DFT results

crystal	case	functional	remark	log10 of the net turnover frequency in s⁻¹ at 150 °C, neglecting competing reactions	log10 of the net turnover frequency in s⁻¹ at 250 °C, neglecting competing reactions	log10 of the net turnover frequency in s⁻¹ at 350 °C, neglecting competing reactions
amorphous HfO2 with 6.7 OH per nm²	reaction HfCl4 → HfCl3* + Cl* at a full inhibitor layer of pinacolborane (bound by HBpin + H* → BC6H12O2* + H2; 3.3 per nm²), less one molecule per cell,, 1.19 nm² cell, gas at 10 Pa	transition-state theory on HSE06-D3(BJ)//r2SCAN+rVV10	not checked against measurements; from a constrained structure, not a true saddle; one patch of a glass that a learned potential made; the product can fall back, so it assumes a further step that takes 1 s; the top may be a constrained point on the way into the layer; with estimated vibrations	2.7	-0.4	-2.4